PBE predicts that VTaO4 in Cmmm has an average volume per atom of 11 Å^3/atom. LDA gives Al2TeSe in R3m an average volume per atom of 27 Å^3/atom.